nitratine (NaNO3) (space group R-3c); r2SCAN0; calculated band gap 6.43 eV
RbCoO<sub>2</sub> (space group C2); r2SCAN+U; energy of formation -1.39 eV per atom
GdPt<sub>2</sub>Be (space group Pnma); r2SCAN meta-GGA; energy of formation -1.01 eV per atom
Si<sub>2</sub>O(BO<sub>3</sub>)<sub>2</sub> (space group Cm); r2SCAN meta-GGA; density 1.71 g/cm³; energy above competing phases 33 meV/atom; cohesive energy 6.55 eV/atom
LiSrVF6 (space group P-31c); r2SCAN+U (remark: the magnetic order is undecided); largest atomic moment 1.54 μB; magnetisation 0.19 T; lead of parallel spins over the best other order 0.0 meV per magnetic atom
KNaS (space group Pnma); HSEsol; volume 24.4 Å³ per atom
ZrIn3 (space group I4/mmm); r2SCAN meta-GGA; density 8.08 g/cm³; energy above competing phases -17 meV/atom; cohesive energy 3.56 eV/atom; states at Fermi level 0.32 per eV per atom
NaBiTi2O6 (space group P4mm); r2SCAN+rVV10; energy of formation -2.69 eV per atom
Cs<sub>2</sub>LiWCl<sub>6</sub> (space group Fm-3m); r2SCAN+rVV10; density 4.30 g/cm³; energy above competing phases 41 meV/atom; cohesive energy 3.76 eV/atom
ordered SrSe<sub>0.5</sub>S<sub>0.5</sub> (space group R-3m); HSEsol; net moment 0.00 μB per atom
NaBeN (space group P4/nmm); r2SCAN meta-GGA; net moment 0.00 μB per atom
Li<sub>5</sub>AuI<sub>6</sub> (space group P3m1); HSE06 hybrid DFT; calculated band gap 2.39 eV